Crystal  System  Functional  Remark  Result
free-standing (011) slab of polar orthorhombic (Pca21) HfO2 with 8 cation layers  [001] polar axis, 1×2 in-plane cell, 1 F⁻ per 74 Å² cell added to the positive side, each paired with one F replacing O on the negative side  r²SCAN+rVV10  not checked against measurements  cation-plane spacing d(1–2), numbered inwards from the face at the positive end of the polarisation 1.299 Å; cation-plane spacing d(2–3), numbered inwards from the face at the positive end of the polarisation 2.115 Å; cation-plane spacing d(3–4), numbered inwards from the face at the positive end of the polarisation 1.641 Å; cation-plane spacing d(4–5), numbered inwards from the face at the positive end of the polarisation 1.870 Å; cation-plane spacing d(5–6), numbered inwards from the face at the positive end of the polarisation 1.750 Å; cation-plane spacing d(6–7), numbered inwards from the face at the positive end of the polarisation 1.938 Å
vacuum-separated Hf0.5Zr0.5O2 (110) slab containing 4 cation planes and constructed from the nonpolar orthorhombic structure (space group Pbcn)  indices in the a, b, c = 5.0, 5.7, 5.2 Å setting, Hf/Zr alternating plane by plane, adsorbate-free  r²SCAN+rVV10  not checked against measurements  d_1,2 (cation layers numbered from the surface, mean of both surfaces) 3.718 Å; d_2,3 (cation layers numbered from the surface, mean of both surfaces) 3.713 Å
a free-standing (111) film of 5 cation layers cut from polar orthorhombic (Pca21) ZrO2  polar axis c, with 1 × (F⁻ added on the positive face and O replaced by F on the negative face) per 46 Å² cell  r²SCAN+rVV10  not checked against measurements  cation-plane spacing d(1–2), numbered inwards from the face at the positive end of the polarisation 2.970 Å; cation-plane spacing d(2–3), numbered inwards from the face at the positive end of the polarisation 2.961 Å; cation-plane spacing d(3–4), numbered inwards from the face at the positive end of the polarisation 2.971 Å; cation-plane spacing d(4–5), numbered inwards from the face at the positive end of the polarisation 2.955 Å